First-principles data

At the MACE-MPA-0 (machine-learned potential) level, CoNiIr4 (P4/mmm) shows a shear modulus (Hill average) of 159.0 GPa, a Young's modulus (Hill average) of 406.3 GPa, an elastic constant C11 of 583.0 GPa, an elastic constant C12 of 160.9 GPa, an elastic constant C13 of 224.5 GPa and an elastic constant C33 of 385.4 GPa.
According to PET-OMat-S (machine-learned potential), lanthanum nickel germanide (LaNiGe) (P-6m2) has a shear modulus (Hill average) of 20.67 GPa, a Young's modulus (Hill average) of 57.19 GPa, an elastic constant C11 of 119.6 GPa, an elastic constant C12 of 88.80 GPa, an elastic constant C13 of 61.20 GPa and an elastic constant C33 of 93.45 GPa.
According to PET-OMat-S (machine-learned potential), TiVMoIr intermetallic (F-43m) has a shear modulus (Hill average) of 105.0 GPa, a Young's modulus (Hill average) of 272.4 GPa, an elastic constant C11 of 413.2 GPa, an elastic constant C12 of 129.2 GPa, an elastic constant C44 of 85.62 GPa and a Poisson's ratio (Hill average) of 0.297.
At the SevenNet-0 (machine-learned potential) level, CoPt2Cu intermetallic (Pmmm) shows a shear modulus (Hill average) of 56.24 GPa, a Young's modulus (Hill average) of 154.0 GPa, a Poisson's ratio (Hill average) of 0.369, a longitudinal speed of sound in a polycrystal of 4.211 km/s, a transverse speed of sound in a polycrystal of 1.916 km/s and an elastic Debye temperature of 267.5 K.
According to DFT (PBEsol), ordered Ge0.2Si0.8C (I-4m2) has a shear modulus (Hill average) of 178.9 GPa, a Young's modulus (Hill average) of 419.8 GPa, an elastic constant C11 of 488.1 GPa, an elastic constant C12 of 22.78 GPa and an elastic constant C13 of 133.3 GPa.
At the Stillinger-Weber (force field) level, ZnCd3SeS2Te (Cm) shows a shear modulus (Hill average) of 31.75 GPa, a Young's modulus (Hill average) of 81.10 GPa, a highest zone-centre vibration of the computed cell of 403.1 cm⁻¹, an energy of mixing from Zn4SeS2Te and Cd4SeS2Te in the Cm structure of 16.73 meV/atom, a Poisson's ratio (Hill average) of 0.277 and a longitudinal speed of sound in a polycrystal of 4.399 km/s.
At the PET-OMAD-S (machine-learned potential) level, potassium aluminum hydride (K2AlH5) (P4/mmm) shows a shear modulus (Hill average) of 15.07 GPa, a Young's modulus (Hill average) of 35.88 GPa, an elastic constant C11 of 39.42 GPa, an elastic constant C12 of 1.00 GPa, an elastic constant C13 of 9.61 GPa and an elastic constant C33 of 62.21 GPa.
At the PET-OMAD-S (machine-learned potential) level, calcium carbodiimide (CaCN2) (R-3m) shows a shear modulus (Hill average) of 15.74 GPa, a Young's modulus (Hill average) of 43.97 GPa, a highest zone-centre vibration of the computed cell of 2043 cm⁻¹ and a Poisson's ratio (Hill average) of 0.397.
According to MACE-MPA-0+D3(BJ) (machine-learned potential), BiSb3P4Se4 (P1) has a shear modulus (Hill average) of 12.25 GPa, a Young's modulus (Hill average) of 30.88 GPa and a Poisson's ratio (Hill average) of 0.260.
At the MACE-MPA-0 (machine-learned potential) level, Hf2CuAs4 (P-4m2) shows a shear modulus (Hill average) of 63.49 GPa, a Young's modulus (Hill average) of 162.2 GPa, an elastic constant C11 of 217.4 GPa, an elastic constant C12 of 90.28 GPa, an elastic constant C13 of 85.35 GPa and an elastic constant C33 of 151.9 GPa.
At the WC level, SrSnF6 (P312) shows a shear modulus (Hill average) of 10.70 GPa, a Young's modulus (Hill average) of 28.42 GPa, an elastic constant C11 of 30.30 GPa, an elastic constant C12 of 20.03 GPa and an elastic constant C13 of 27.71 GPa.
At the PET-OMAD-S (machine-learned potential) level, MgLaRh4 (F-43m) shows a shear modulus (Hill average) of 39.05 GPa, a Young's modulus (Hill average) of 107.8 GPa, an elastic constant C11 of 189.0 GPa, an elastic constant C12 of 130.7 GPa, an elastic constant C44 of 47.49 GPa and a Poisson's ratio (Hill average) of 0.380.